| Crystal | Case | Method | Remark | Result |
|---|---|---|---|---|
| Pca2_1 HfO2 (011) slab in vacuum (8 cation layers) | polar c axis, 1 O replaced by N on the positive surface and 1 by F on the negative surface per 37 Å² cell | HSE06 on r2SCAN+rVV10 geometries | not checked against measurements; rough, as the bare film leaves this phase | energy change from the bare film (per pair of charges put on the faces, taking up HF and NH3 and giving off H2O, negative if favorable) 1.793 eV |
| Pca2_1 ZrO2 (011) slab in vacuum (8 cation layers) | c as the polar axis, uptake of 4 H2O per surface in a 38 Å² cell | r2SCAN+rVV10 | this method missed its lab check; includes the effect of the field from its faces' net charge; rough, as the bare film leaves this phase | binding energy per adsorbed H2O relative to the pristine film (negative for favorable binding) -1.116 eV |